Calculated properties

PET-OMat-S (machine-learned potential) predicts that Ir₈BaP₄ (I4/m) has a minimum optical phonon frequency ω_min at the Γ point (imaginary modes negative) of 63.20 cm^-1. HSE predicts that a (100) film of Ba2Cu2O3 (about 13 Å thick (on the ordered crystal's own axes), with Ca for the outermost Ba) has an E_vac − E_CBM of 2.0 eV. HSE gives the (101) surface of RhFe₄Zr₅ (P4/mmm) (9.3 Å thick) (remark: doubtful: it includes the strain energy of another functional's geometry) a specific surface energy of 1.8 J/m^2. SevenNet-0 (machine-learned potential) predicts that the neutral O vacancy (VO) (next to 4 Ga) in Ga₅ZnO₈ (I4̄m2) (28-atom simulation cell, with respect to the elemental phases) (remark: doubtful) has a defect formation energy of 3.7 eV.